a Si dangling bond (backed by three Si) near the interface of SiO2 on Si0.75Ge0.25(001) strained to Si (0.8 Å into the Si0.75Ge0.25 from interface 2, total charge -1, reaction: Si-H → bare Si + H in a nearby bond) was studied in HISS (remark: one path at one site in one model; the same calculation in HSE06 missed its lab check), where its energy of the transition state relative to the neutral passivated site alone and an electron at the conduction edge of Si0.75Ge0.25 equals 2.69 eV.